Calculated properties

According to r2SCAN+rVV10, LiCrTe<sub>2</sub> (P-3m1) has a mean electron effective mass of 1.04 m_e. At the r2SCAN level, Sr2CdSi2O7 (P-421m) shows a mean electron effective mass of 0.47 m_e. According to r2SCAN, Tl<sub>2</sub>ZrSnS<sub>4</sub> (C2/c) has a mean electron effective mass of 0.35 m_e. According to r2SCAN, hexagonal Na<sub>3</sub>P has a mean electron effective mass of 0.15 m_e. According to HSE06 with spin-orbit coupling where it matters, TlBr (Cmcm) has a mean electron effective mass of 0.33 m_e. In experiments on TlBr (phase not stated), the electron mass is 0.525 m_e (polaron mass, at 5 K or lower, cyclotron resonance). At the r2SCAN+rVV10 level, Ga3Te4Cl (P21/m) shows a mean electron effective mass of 0.18 m_e. At the r2SCAN level, AgMgInBr<sub>6</sub> (P312) shows a mean electron effective mass of 0.49 m_e. According to r2SCAN, alpha-LiGaO2 (R-3m) has a mean electron effective mass of 0.43 m_e.